crystal & space group & system & method & remark & calculated band gap [eV] & expt. \\
\hline
SrRuO3 & Pnma & +1.12% shear strain between [010] and [100] & DFT (PBEsol) & - & 0.00 & unstrained SrRuO3 (Pnma): band gap 0 eV (a metal, no gap) \\
trigonal Ge2Bi2Te5 & - & -2.4% biaxial strain in the (0001) plane & DFT-LDA & - & 0.50 & - \\
InAl7As7P & Cm & - & r2SCANh & - & 2.13 & - \\
Co3Cu2AgIn2 & R3m & - & HSE06 hybrid DFT & - & 0.00 & - \\
PbSbF5 & Cc & - & HSEsol & - & 5.48 & - \\
MgIn2 & I4/mmm & - & HSE06 hybrid DFT & - & 0.00 & - \\
Mg3Y3RhAgCu & P-6 & - & PBEsol+DMFT & - & 0.00 & - \\
ordered MgS0.125Se0.875 & P3m1 & -4.5% biaxial strain in the (0001) plane, other dimensions held & GW (G0W0@PBEsol) & - & 4.32 & - \\
Li14MnCuO9 & P3 & - & HSE06 hybrid DFT & doubtful & 0.33 & - \\
C18H14N2S4 & P2_1/c & - & r2SCAN+D3(BJ) & - & 2.38 & - \\
ZrTiMoO6 & Cm & - & r2SCAN meta-GGA & - & 0.00 & - \\
GaAl2B2Sb5 & R3m & at 2 GPa & HSE06 hybrid DFT & - & 0.22 & - \\
Cu5Zn4Ga & P4/mmm & - & HISS & - & 0.00 & - \\
TiW2Al6 & C222 & at 3 GPa & vdW-DF & - & 0.00 & - \\
NiAl3 & Pmmm & -1.6% biaxial strain in the (010) plane & HSE06 hybrid DFT & - & 0.00 & unstrained NiAl3 (Pnma): band gap 0 eV (metallic, no gap) \\
ordered SnSe0.5Te0.5 & - & nanosheet, -2.4% biaxial strain in its plane & HSE12 & - & 0.48 & - \\
ordered Ta0.8Nb0.2W & P4/mmm & - & PBEsol+DMFT & - & 0.00 & - \\
Mn2Fe3Co2 & Cm & +3.6% shear strain between [010] and [001] & HSE12 & - & 0.00 & - \\
Li5Si & P-62m & - & HSE06 hybrid DFT & - & 0.00 & - \\
Mg4Pt2GaSn & P-6m2 & - & HSE06 hybrid DFT & - & 0.00 & - \\
SbNiF6 & R-3 & at 1.5 GPa & SCAN & - & 0.00 & - \\
BaPtS3 & P63/mmc & - & HSE06 hybrid DFT & - & 1.57 & - \\
Ba2LaNbO6 & C2/m & - & HSE06 hybrid DFT & - & 4.59 & - \\
Cs3AsF6 & Fm-3m & - & DFT (PBEsol) & - & 4.15 & - \\